Simulation summary

## KBBF (Be<sub>2</sub>KBO<sub>3</sub>F<sub>2</sub>), -0.75% equibiaxial strain in (0001)
DFT (PBE) results
static dielectric constant ε<sub>0</sub>: 5.6